{"compound": "Sc4AlGa3O12", "space_group": "R3", "method": "r²SCAN0", "remark": "doubtful: it includes the strain energy of another functional's geometry", "energy of mixing from ScGaO3 and ScAlO3 in the R32 structure [meV/atom]": 0.332}